Calculated properties

According to HSE06, NaMgIrH6 (space group R-3m) has a computed minimum direct band gap of 4.71 eV and a computed electronic band gap Eg with SOC included of 4.61 eV.

At the r²SCAN level, the (111) surface of Lu2Ni9Al (space group Cmmm) shows a surface energy of 2.13 J m⁻².

At the r²SCAN level, the (116) Sr2MgMn2As2O2 surface (space group I4/mmm) shows a surface energy of 1.18 J m⁻².

According to r²SCAN, Ge2TcO6 (space group P21/c) has a modulus of rigidity of 122 GPa and a Young's modulus E of 314 GPa.